DFT results

bare Si(100), with buckled dimers (p(2×2)), C atom (bonded to 3 H and C; one of 4 alike) of intact adsorbed SiH2(NEt2)2, coverage 0.42 per nm²
functional: r2SCAN+rVV10
remark: partly dissociated, with a bond stretched by over 18%; at best metastable, as a reacted form is lower
bond length d(C-H): 1.09 angstrom
carbon–carbon bond length: 1.52 angstrom
vertical distance above the highest heavy atom of the adsorbate-free surface: 2.5 angstrom

α-cristobalite SiO2(101) with 4.9 single silanols per nm², C atom (bonded to 2 H, C and Al; C-C 1.54 Å, C-Al 1.95 Å) of intact adsorbed AlEt2Cl, coverage 0.61 per nm²
functional: r2SCAN+rVV10
bond length d(C-H): 1.10 angstrom
vertical distance above the highest heavy atom of the adsorbate-free surface: 2.9 angstrom